DFT results

Crystal, Space group, Theory, Bulk modulus [GPa]
SnGe2SiO8, P2/m, rigid-ion Morse (force field), 271